## Sc(TeO3)F in Pnna, No. 52
r²SCAN results
calculated band gap: 3.74 eV